Computed values

wurtzite-type BeO with magnesium substituted on 4.17% of the cation sites, fully relaxed, single Be₄₆Mg₂O₄₈ SQS
functional: r²SCAN+rVV10
Q_Bader(O), mean: -1.75 e